TiZnAl intermetallic in P6$_{3}$/mmc, No. 194 / PBEsol+SOC (remark: doubtful) / density of electronic states g(E) within roughly 0.2 eV on either side of the Fermi level 0.518 states/eV per atom
TaPd$_{2}$Cu intermetallic in I4/mmm, No. 139 / HSE06 / volume per atom 14.5 A^3/atom
Sr2LiAl7 in P-4m2 / MACE-MPA-0 (machine-learned potential) / isotropic shear modulus μ (Hill approximation) 29.29 GPa / E$_{VRH}$ 73.32 GPa / C$_{11}$ 82.48 GPa / C$_{12}$ 25.12 GPa / C$_{13}$ 36.25 GPa / C$_{33}$ 83.92 GPa
Bi6WO12 in R-3 / PET-OMat-S (machine-learned potential) / bulk modulus B 74 GPa
Zn$_{3}$Pt$_{2}$Ga$_{4}$ intermetallic in C2/m, No. 12 / PET-OMat-S (machine-learned potential) / volume per atom 16.6 A^3/atom
W7Si in Fmmm / PBEsol (remark: doubtful: it relaxed to a cell whose proportions differ from the given one's by over 8%) / E$_{f}$ 0.04 eV per atom
TiWCo$_{5}$IrAl$_{4}$ in Pmmm, No. 47 / PBEsol / E$_{f}$ -0.44 eV per atom
Co2AlSi2 in P-3m1 / r2SCAN / C$_{33}$ 444.6 GPa / C$_{44}$ 91.08 GPa / Poisson's ratio ν$_{H}$ in the Hill approximation 0.259 / aggregate compressional wave velocity V$_{P}$ 7.915 km/s / polycrystalline shear wave velocity 4.516 km/s / elastic Debye temperature θ$_{D}$ 652.0 K
Ti$_{7}$Ni$_{6}$ intermetallic in R$\bar{3}$m, No. 166 / HSE06 / calculated E$_{g}$ 0.00 eV
Cd2Be4Se3Te3 in P3m1, +2.4% biaxial strain in the (0001) plane / PET-OMAD-S (machine-learned potential) / volume per atom 23.8 A^3/atom
Hf$_{5}$S$_{6}$Te$_{4}$ in P3m1, No. 156 / rev-vdW-DF2 / volume per atom 25.1 A^3/atom
SnGe$_{3}$Se$_{4}$ in Pmmm, No. 47 / PBEsol / E$_{f}$ -0.28 eV per atom